Calculations on Ru(dmbd)(CO)3 adsorbed on Ru(10-15) precovered with 5.9 NH per nm² (1.69 nm² cell, dmbd: 2,3-dimethylbutadiene) with r2SCAN+rVV10//rev-vdW-DF2 (remark: the same calculation in rev-vdW-DF2 missed its lab check on clean surfaces; the layer rearranges into a higher form than its reference, and a lower one may exist; an adsorbed state may be short-lived; the search may have missed a lower arrangement of the layer) yield a surface binding energy of the adsorbate, Eb (negative if bound) of -3.55 eV.